First-principles data

| formula | symmetry | method | volume per atom [A^3/atom] |
|---|---|---|---|
| orthorhombic MgZn5GeO8 | Immm, No. 71 | DFT-PBEsol | 10.2 |
| tetragonal Cs4CrSe4 | I-42m, No. 121 | DFT-HSE06 | 41.7 |